{"formula": "amorphous SiO2 surface model (OH coverage = 4.1 nm⁻²)", "case": "band of the antisymmetric C-H stretch of CH3 bonded to N (mixed with the symmetric C-H stretch of CH3 bonded to C; the lower in wavenumber of 2 such; one mode per cell) at the reacting site after the step O-H* + (O)2Hf(NEtMe)2* → (O)3Hf(NEtMe)* + HNEtMe (earlier: Hf(NEtMe)4 binds at O-H and loses NEtMe as HNEtMe, then the grafted group loses NEtMe as HNEtMe to another O-H), simulation cell of 1.5 nm²", "xc": "rev-vdW-DF2", "remark": "such values missed their lab check in r2SCAN+rVV10; one small patch, and a learned potential made the glass; the product may have lower forms", "vibrational frequency in the harmonic approximation [1/cm]": 2945}
{"formula": "(0001) surface of AlN with three quarters of the outermost aluminum atoms bonded to NH2 and the remainder to NH3", "case": "band of the wag of NH2 bonded to Al (mixed with the rock of NH2 bonded to Al; Al-N stretch of NH2 bonded to Al; the highest in wavenumber of 4 such; one mode per cell), simulation cell of 1.0 nm²", "xc": "r2SCAN+rVV10", "remark": "the slab has an unscreened polarization field", "vibrational frequency in the harmonic approximation [1/cm]": 753}
{"formula": "Si0.5Ge0.5(100) with OH on the Si atom and H on the Ge atom of every dimer, alternating sides along the row", "case": "band of the antisymmetric Si-O stretch of O bonded to two Si (one mode per cell) at the reacting site after the step O-H* + SiMe3(NMe2) → O-SiMe3* + HNMe2, simulation cell of 1.2 nm²", "xc": "rev-vdW-DF2", "remark": "one random arrangement of the alloy; the product may have lower forms", "vibrational frequency in the harmonic approximation [1/cm]": 1008}
{"formula": "amorphous InGaZnO4 surface model (OH coverage = 6.9 nm⁻²)", "case": "band of the C-C stretch of CH3 bonded to C (mixed with the O-C stretch of CH bonded to two C and O; the lower in wavenumber of 2 such; one mode per cell) at the reacting site before the step O-AlMe(OiPr)* + H2O → O-Al(OH)(OiPr)* + CH4 (earlier: AlMe2(OiPr) monomer binds at O-H and loses Me as CH4), simulation cell of 1.2 nm²", "xc": "rev-vdW-DF2", "remark": "such values missed their lab check in r2SCAN+rVV10; one small patch, and a learned potential made the glass", "vibrational frequency in the harmonic approximation [1/cm]": 813}